{"formula": "Lu2Zr2O7", "sg": "C2/m", "case": "(110) surface, 16.3 Å film", "xc": "DFT-r2SCAN", "surface energy [J/m2]": 1.32}
{"formula": "Cs2LiCrI6", "sg": "P-3m1", "case": "Te substituting for I, 1 in 18", "xc": "DD-r2SCANH", "calculated gap between filled and empty levels [eV]": 2.287, "net spin moment of the cell [μB]": 10, "largest spin moment on one atom [μB]": 3.360}
{"formula": "orthorhombic Be₈S₇O", "sg": "Imm2, No. 44", "xc": "DFT-r2SCAN", "hole mass (harmonic mean over directions) [m_e]": 0.767, "median energy of the optical transitions [eV]": 8.113, "energy of mixing from BeO and BeS in the P42/mnm structure [meV/atom]": 107.3}
{"formula": "tetragonal ordered Cd₀.₅Zn₀.₅Se₀.₂₅Te₀.₇₅", "sg": "P4̄m2, No. 115", "case": "Bi_Te (next to 4 Cd), 1 out of 12", "xc": "DFT-r2SCAN", "remark": "doubtful", "net spin moment of the cell [μB]": 0.333, "largest spin moment on one atom [μB]": 0.104}
{"formula": "MgV2Se4", "sg": "C2/m", "xc": "DFT-r2SCAN", "calculated band gap [eV]": 0.00}
{"formula": "tetragonal NbV₄Mn₅", "sg": "P4/mmm, No. 123", "xc": "DFT-PBEsol", "remark": "without LO-TO splitting", "highest zone-center phonon frequency [cm-1]": 382}
{"formula": "orthorhombic Cr₂TiO₄", "sg": "Fddd, No. 70", "case": "V_Cr⁰, simulation box of 28 atoms", "xc": "r2SCAN+rVV10", "remark": "doubtful: it relaxed to a cell whose proportions differ from the given one's by over 8%", "net spin moment of the cell [μB]": 2, "largest spin moment on one atom [μB]": 3.118}
{"formula": "MgAu5Bi", "sg": "P4/mmm", "xc": "DFT-PBEsol", "density of states within about 0.4 eV of the Fermi level [states/eV per atom]": 0.354}
{"formula": "orthorhombic CoAsO₄", "sg": "Imma, No. 74", "case": "(110) face, 6.0-Å-thick slab", "xc": "DFT-HSE06", "calculated band gap [eV]": 3.60}
{"formula": "TiNi2Ga", "sg": "P4/mmm", "case": "(110) surface, 4.3 Å film", "xc": "optPBE-vdW", "remark": "doubtful: it includes the strain energy of another functional's geometry", "surface energy [J/m2]": 1.24}
{"formula": "trigonal ordered PtSe₁.₅Te₀.₅", "sg": "P3m1, No. 156", "case": "Pt_Te⁰ (site 2 of 2), supercell size: 36 atoms, reference: pure elements", "xc": "HSE06+D3(BJ)", "remark": "doubtful: it includes the strain energy of another functional's geometry", "formation energy [eV]": 1.33}
{"formula": "UHg2", "sg": "P6/mmm", "case": "(10-10) surface, 13.2 Å film", "xc": "DFT-HSE06", "calculated band gap [eV]": 0.00}
{"formula": "stannite-type Cu₂CdSnSe₄", "case": "Mn_Cu, 10% Mn doping", "xc": "PBEsol+DMFT", "largest lasting moment of a d shell in the paramagnet [μB]": 4.790, "largest instantaneous moment of a d shell [μB]": 4.813}
{"formula": "cubic RuPt₇Al₈", "sg": "Pm3̄m, No. 221", "xc": "DFT-r2SCAN", "remark": "doubtful", "density of states within about 0.4 eV of the Fermi level [states/eV per atom]": 0.377, "energy of mixing from RuAl and PtAl in the Pm-3m structure [meV/atom]": -19.34}
{"formula": "W4Os8Ga3Sn", "sg": "I4/mmm", "xc": "PET-OMAD-S (machine-learned potential)", "shear modulus (Hill average) [GPa]": 91.68, "Young's modulus (Hill average) [GPa]": 247.6, "highest zone-centre vibration of the computed cell [cm⁻¹]": 242.9, "Poisson's ratio (Hill average)": 0.350, "longitudinal speed of sound in a polycrystal [km/s]": 4.662, "transverse speed of sound in a polycrystal [km/s]": 2.237}
{"formula": "tetragonal RhPt₅Pd₄", "sg": "P4/mmm, No. 123", "case": "(110) face, 7.8-Å-thick slab", "xc": "vdW-DF-C09", "work function [eV]": 5.36}
{"formula": "tetragonal TiWNiCu", "sg": "P4mm, No. 99", "case": "Zr_Ti, 25% Zr doping", "xc": "DFT-PBEsol", "lattice constant a [Å]": 2.673, "lattice constant c [Å]": 7.570, "mean distance from the doped site to its 12 nearest neighbours [Å]": 2.714, "change in volume per atom [%]": 2.332}
{"formula": "SrAl", "sg": "R-3m", "case": "(11-20) surface, 8.9 Å film", "xc": "r2SCAN+rVV10", "density of states within about 0.2 eV of the Fermi level [states/eV per atom]": 0.992}
{"formula": "InGaAl3N5", "sg": "Cm", "case": "neutral Al vacancy (site 3 of 3), 30-atom cell", "xc": "DSH", "calculated gap between filled and empty levels [eV]": 1.343, "net spin moment of the cell [μB]": 3, "largest spin moment on one atom [μB]": 0.617}
{"formula": "tetragonal TiNb₂Cu", "sg": "P4mm, No. 99", "case": "(110) face, 4.6-Å-thick slab", "xc": "DFT-PBEsol", "surface energy [J/m2]": 2.15}
{"formula": "Mn2Pt10AsP", "sg": "I4/mmm", "xc": "PBEsol+DMFT", "largest lasting moment of a d shell in the paramagnet [μB]": 4.064, "largest instantaneous moment of a d shell [μB]": 4.150}
{"formula": "trigonal HgPo", "sg": "P3₁21, No. 152", "case": "Cd_Hg, 3.7% Cd doping", "xc": "DFT-HSE06", "lattice constant a [Å]": 4.788, "lattice constant c [Å]": 10.48, "mean distance from the doped site to its 4 nearest neighbours [Å]": 2.983, "change in volume per atom [%]": -0.157}
{"formula": "tetragonal ScHf₄N₄", "sg": "I4/m, No. 87", "case": "V_Sc⁰, supercell size: 36 atoms, reference: pure elements", "xc": "optPBE-vdW", "remark": "doubtful: it includes the strain energy of another functional's geometry", "formation energy [eV]": 2.43}
{"formula": "tetragonal Ca₂Pd₃AgSb₄", "sg": "P4̄m2, No. 115", "case": "Ca_Pd⁰ (5-fold site), simulation box of 30 atoms", "xc": "DFT-HSE06", "density of states within about 0.4 eV of the Fermi level [states/eV per atom]": 0.335}
{"formula": "tetragonal Mg₄AgCu", "sg": "I422, No. 97", "case": "(100) face, 9.7-Å-thick slab", "xc": "HISS", "work function [eV]": 3.51}
{"formula": "monoclinic Lu₄SiCCl₄", "sg": "P2/m, No. 10", "xc": "SCAN+rVV10", "formation energy [eV/atom]": -1.72}
{"formula": "monoclinic ordered In₀.₆Al₀.₄As₀.₂Sb₀.₈", "sg": "C2, No. 5", "xc": "DFT-HSE06", "formation energy [eV/atom]": -0.28}
{"formula": "tetragonal Cr₈Rh", "sg": "I4/mmm, No. 139", "case": "(101) face, 8.1-Å-thick slab", "xc": "r2SCAN+rVV10", "calculated band gap [eV]": 0.00}
{"formula": "tetragonal RuIr₂Co", "sg": "I4/mmm, No. 139", "case": "(100) face, 7.5-Å-thick slab", "xc": "PBEsol+DMFT", "largest lasting moment of a d shell in the paramagnet [μB]": 0.881, "largest instantaneous moment of a d shell [μB]": 1.687, "mass enhancement of the quasiparticles": 1.472}
{"formula": "monoclinic ordered YTa₀.₅Nb₀.₅N₂O", "sg": "Pm, No. 6", "xc": "DFT-HSE06", "hole mass (harmonic mean over directions) [m_e]": 0.880, "shear modulus (Hill average) [GPa]": 72.85, "Young's modulus (Hill average) [GPa]": 192.8, "energy of mixing from YNbN2O and YTaN2O in the Pmc21 structure [meV/atom]": 0.495, "Poisson's ratio (Hill average)": 0.324, "longitudinal speed of sound in a polycrystal [km/s]": 6.348}
{"formula": "tetragonal Ti₃Pd₄", "sg": "I4/mmm, No. 139", "case": "(101) face, 9.6-Å-thick slab", "xc": "DFT-r2SCAN", "work function [eV]": 4.08}
{"formula": "MnIn2S2Se2", "sg": "C2", "xc": "PBEsol+DMFT", "largest lasting moment of a d shell in the paramagnet [μB]": 4.772, "largest instantaneous moment of a d shell [μB]": 4.797}